Computed values

ZrTi4Cu (No. 123)
functional: r²SCAN
mean Bader charge (Zr): -0.14 e
mean Bader charge (Cu): -1.22 e

CaCu3Ga2Sb2O12 (No. 201)
functional: r2SCAN+U
mean Bader charge (Ca): 1.61 e
mean Bader charge (Cu): 1.22 e
mean Bader charge (Ga): 2.05 e
mean Bader charge (Sb): 3.08 e
mean Bader charge (O): -1.29 e

SrBiO2F (P21/m)
functional: r²SCAN
mean Bader charge (Sr): 1.67 e
mean Bader charge (Bi): 1.80 e
mean Bader charge (O): -1.30 e
mean Bader charge (F): -0.88 e

La2NiPd3Al2 (No. 156)
functional: r²SCAN
mean Bader charge (La): 1.51 e
mean Bader charge (Ni): -1.12 e
mean Bader charge (Pd): -1.52 e
mean Bader charge (Al): 1.34 e

C14H10Cl2N2 (No. 14)
functional: r2SCAN+rVV10
mean Bader charge (C): 0.10 e
mean Bader charge (H): 0.07 e
mean Bader charge (N): -0.83 e
mean Bader charge (Cl): -0.26 e

Ti2PdAl (P4/mmm)
functional: r²SCAN
mean Bader charge (Ti): 1.02 e
mean Bader charge (Pd): -2.14 e
mean Bader charge (Al): 0.10 e

C4H8N2OS (P21/c)
functional: r2SCAN+rVV10
mean Bader charge (C): 0.56 e
mean Bader charge (H): 0.21 e
mean Bader charge (O): -1.25 e
mean Bader charge (N): -1.32 e
mean Bader charge (S): -0.05 e

Dy(OH)2Cl (No. 11)
functional: r2SCAN+rVV10
mean Bader charge (Dy): 2.25 e
mean Bader charge (O): -1.33 e
mean Bader charge (H): 0.59 e
mean Bader charge (Cl): -0.77 e

YPd8Ag2 (No. 12)
functional: r²SCAN
mean Bader charge (Y): 1.73 e
mean Bader charge (Pd): -0.25 e
mean Bader charge (Ag): 0.12 e

Ta2RuTe4 (P-1)
functional: r2SCAN+rVV10
mean Bader charge (Ru): -0.34 e
mean Bader charge (Ta): 1.19 e
mean Bader charge (Te): -0.51 e

Ti3C2 (No. 70)
functional: r²SCAN
mean Bader charge (Ti): 1.39 e
mean Bader charge (C): -2.08 e

LaNiRu (No. 74)
functional: r²SCAN
mean Bader charge (La): 1.21 e
mean Bader charge (Ni): -0.48 e
mean Bader charge (Ru): -0.73 e

Ba3As14 (P21/c)
functional: r2SCAN+rVV10
mean Bader charge (Ba): 1.41 e
mean Bader charge (As): -0.30 e

Fe4Co8Ga3Si (No. 166)
functional: r²SCAN
mean Bader charge (Fe): 0.38 e
mean Bader charge (Co): -0.29 e
mean Bader charge (Ga): 0.22 e
mean Bader charge (Si): 0.15 e

Na3RaAs2 (No. 71)
functional: r2SCAN+rVV10
mean Bader charge (Na): 0.78 e
mean Bader charge (Ra): 1.26 e
mean Bader charge (As): -1.80 e

BaAt2 (No. 189)
functional: r2SCAN+rVV10
mean Bader charge (Ba): 1.47 e
mean Bader charge (At): -0.74 e

TiCu6Zn5 (No. 65)
functional: r²SCAN
mean Bader charge (Ti): 1.35 e
mean Bader charge (Cu): -0.33 e
mean Bader charge (Zn): 0.12 e

NaEuAsS4 (No. 40)
functional: r²SCAN
mean Bader charge (Na): 0.87 e
mean Bader charge (Eu): 1.59 e
mean Bader charge (As): 1.14 e
mean Bader charge (S): -0.90 e

Ca3Ag3AsP2 (No. 189)
functional: r²SCAN
mean Bader charge (Ca): 1.41 e
mean Bader charge (Ag): -0.12 e
mean Bader charge (As): -1.03 e
mean Bader charge (P): -1.43 e

Ta5GaGe2 (No. 140)
functional: r²SCAN
mean Bader charge (Ta): 0.69 e
mean Bader charge (Ga): -1.02 e
mean Bader charge (Ge): -1.22 e

La5ScIn6 (No. 71)
functional: r²SCAN
mean Bader charge (La): 1.15 e
mean Bader charge (Sc): 1.37 e
mean Bader charge (In): -1.19 e

Dy2MgGe2 (No. 127)
functional: r²SCAN
mean Bader charge (Dy): 1.39 e
mean Bader charge (Mg): 1.01 e
mean Bader charge (Ge): -1.89 e

Cs2Ca3Cl8 (No. 12)
functional: r2SCAN+rVV10
mean Bader charge (Cs): 0.88 e
mean Bader charge (Ca): 1.60 e
mean Bader charge (Cl): -0.82 e

Y3FeSe (No. 11)
functional: r²SCAN
mean Bader charge (Y): 1.17 e
mean Bader charge (Fe): -1.72 e
mean Bader charge (Se): -1.60 e